Crystal  Symmetry  Case  Functional  Remark  Result
Ti$_{2}$ScMgN  P4/mmm, No. 123  -  PBEsol+DMFT  -  largest lasting moment of a d shell in the paramagnet 0.184 μB; largest instantaneous moment of a d shell 1.653 μB; mass enhancement of the quasiparticles 1.238
RuTaLiGe  F-43m, No. 216  -  PBEsol+DMFT  -  largest lasting moment of a d shell in the paramagnet 0.000 μB; largest instantaneous moment of a d shell 1.462 μB
L12 TiIr3  Pm-3m  -  PBEsol+DMFT  -  largest lasting moment of a d shell in the paramagnet 0.068 μB; largest instantaneous moment of a d shell 1.564 μB; mass enhancement of the quasiparticles 1.015
RuLaBa$_{2}$O$_{6}$  R-3, No. 148  -1% uniaxial strain along [0001]  PBEsol+DMFT  not the ground state  largest lasting moment of a d shell in the paramagnet 2.384 μB; largest instantaneous moment of a d shell 2.697 μB
TaTiN  P31m  -  PBEsol+DMFT  -  largest lasting moment of a d shell in the paramagnet 0.057 μB; largest instantaneous moment of a d shell 1.508 μB; mass enhancement of the quasiparticles 1.093
CoTa$_{5}$  P2/m, No. 10  -  PBEsol+DMFT  -  largest lasting moment of a d shell in the paramagnet 0.521 μB; largest instantaneous moment of a d shell 1.552 μB; mass enhancement of the quasiparticles 1.439
VS  Pnma  +1% biaxial strain in the (001) plane, other dimensions held  PBEsol+DMFT  -  largest lasting moment of a d shell in the paramagnet 0.440 μB; largest instantaneous moment of a d shell 1.897 μB; mass enhancement of the quasiparticles 1.514
Ti6SeO5  P-62m  -  PBEsol+DMFT  -  largest lasting moment of a d shell in the paramagnet 0.084 μB; largest instantaneous moment of a d shell 1.486 μB